Task: estimate the HISS result for Hf₃WCo₂Ge₃ (Amm2, No. 38) (lattice parameters set to Ti₃WCo₂Ge₃ values).
Answer: N(E) within ~0.2 eV of E_F 0.263 states/eV per atom

Q: What does hybrid DFT (HSE06) give for Zr₄IrRhCo₂ (Amm2, No. 38)?
A: The N(E) within ~0.2 eV of E_F is 0.332 states/eV per atom.

Q: What does SCAN+rVV10 give for A15 tantalum?
A: The N(E) within ~0.2 eV of E_F is 1.013 states/eV per atom.

Task: estimate the DFT-PBEsol result for V₅Ru₂Fe (I4/mmm, No. 139) (-1% [001] uniaxial strain).
Answer: N(E) within ~0.2 eV of E_F 0.857 states/eV per atom, E_strain 1.566 meV per atom and uniaxial normal stress (compression negative) -3.734 GPa

Q: What does DFT-PBEsol give for NbTa₂W₅ (Pm, No. 6)?
A: The N(E) within ~0.2 eV of E_F is 0.477 states/eV per atom.

Q: What does r²SCAN+rVV10+SOC give for molybdenum monoboride (MoB) (I4₁/amd, No. 141) (+2% [001] uniaxial strain)?
A: The N(E) within ~0.2 eV of E_F is 0.322 states/eV per atom.

Q: What does optB88-vdW give for PtTa2S2Se4 (P3m1) (on the lattice of HfTa2S2Se4)?
A: The N(E) within ~0.2 eV of E_F is 0.777 states/eV per atom.

Task: estimate the DFT (LDA) result for BaCu₄As₂ (R3̄m, No. 166) ((0001) biaxial strain, ε = -1.6%).
Answer: N(E) within ~0.2 eV of E_F 0.293 states/eV per atom